Mg2AgZn2Hg [C2/m], +1.5% (001) biaxial strain; PBEsol (remark: doubtful); strain-induced change in total energy: 3.905 meV atom⁻¹
Y2Fe2CSi2 [C2/m], at 3 GPa; r2SCAN; unit-cell edge length a: 10.46 Å; length of lattice vector b: 3.893 Å; cell length c: 6.683 Å; density: 5.668 g cm⁻³; mean nearest-neighbour distance: 2.130 Å; shortest Y–X distance (X in the first shell): 2.548 Å
In3Ga2P4Sb [R3m]; HSE06; formation enthalpy: -0.28 eV per atom
InAl3N3Sb [Pm]; PBEsol; density: 4.830 g cm⁻³; mean nearest-neighbour distance: 2.005 Å; unit-cell edge length a: 6.112 Å; length of lattice vector b: 3.251 Å; cell length c: 6.222 Å; lattice angle β of the conventional cell: 91.12 deg